Computed values

Q: What does GGA-PBE give for In$_6$Se$_5$Te$_4$ (space group Cm)?
A: The atomic volume is 33.3 Å³ per atom.

Q: What does r2SCAN+rVV10 with independent particles and r2SCAN+rVV10's gap, where absorption reaches 1 per μm give for ordered SnSe$_{0.5}$S$_{1.5}$ (space group R$\bar{3}$m)?
A: The E(α = 1 μm⁻¹) is 1.93 eV.